Computed values

amorphous SiO2 with 4.1 OH per nm², band of the O-H stretch of hydrogen-bonded OH bonded to Si (one mode per cell) at the reacting site after the step O-H* + (O)2Hf(NEtMe)2* → (O)3Hf(NEtMe)* + HNEtMe (earlier: Hf(NEtMe)4 binds at O-H and loses NEtMe as HNEtMe, then the grafted group loses NEtMe as HNEtMe to another O-H), 1.5 nm² cell by DFT-PBEsol (remark: not checked against measurements; one small patch, and a learned potential made the glass; the product may have lower forms; rough, from few k-points) → IR intensity per cell summed over both in-plane directions 1400 km/mol